cubic WO3, ε_[001] = +1%, uniaxial
functional: PBE
remark: without LO-TO splitting
highest phonon wavenumber at q = 0 (without LO–TO splitting): 547 cm^-1

tetragonal Ge1 S1 Sn1 Te1 in P4/mmm, tetragonal
functional: MACE-MPA-0 (machine-learned potential)
formation enthalpy: -0.2 eV atom⁻¹

rhombohedral N2 V1 W1 in R-3m, rhombohedral, using the TiWN2 cell parameters
functional: PBE
mean distance to the closest neighbouring atom: 2.129 Å
⟨d⟩ from the V site to its 6 NNs: 2.108 Å

trigonal C2 Si1 in P3m1, trigonal, biaxially strained by -1.2% in the (0001) plane
functional: r2SCAN
theoretical bandgap: 1.5 eV